DFT results

Task: estimate the r2SCAN meta-GGA result for Na₂BaRuO₅ (I4/mcm).
Answer: ΔE_f -1.61 eV per atom

Task: estimate the HSEsol result for antifluorite K₂PtCl₆.
Answer: ΔE_f -1.37 eV per atom
In the lab, K2PtCl6 (Fm-3m) shows a formation enthalpy of -1259 kJ/mol (298.15 K).

Task: estimate the vdW-DF3-opt2 result for RaPtO₃ (P6₃mc).
Answer: ΔE_f -1.66 eV per atom

Task: estimate the r2SCAN meta-GGA result for Rh5Be3Zn2 (P4/mmm).
Answer: ΔE_f -0.53 eV per atom

Task: estimate the r2SCAN meta-GGA result for Sr2Ti3O8 (C2/m).
Answer: ΔE_f -3.38 eV per atom

Q: What does r²SCAN+rVV10 give for Bi₂CuO₄Br (C2/m) (no spin)?
A: The ΔE_f is -1.08 eV per atom.

Task: estimate the r2SCAN meta-GGA result for UCu₂Ge₂ (I4/mmm).
Answer: ΔE_f -0.34 eV per atom

Q: What does HSE06 hybrid DFT give for NiCrF₆ (Pn3̄)?
A: The ΔE_f is -2.55 eV per atom.

Task: estimate the HSEsol result for Cs₂PdI₂Br₄ (I4/mmm).
Answer: ΔE_f -1.06 eV per atom

Q: What does r2SCAN meta-GGA give for LiLaIrIn₄ (P4/mmm)?
A: The ΔE_f is -0.44 eV per atom.

Task: estimate the r2SCAN meta-GGA result for Mg2V2O7 (P-31m).
Answer: ΔE_f -2.77 eV per atom
As measured, Mg2V2O7 (triclinic, P-1) has a formation enthalpy of -2835.9 kJ/mol (298 K).

Q: What does HSE06 hybrid DFT give for ZnPtO₃ (R3̄)?
A: The ΔE_f is -0.89 eV per atom.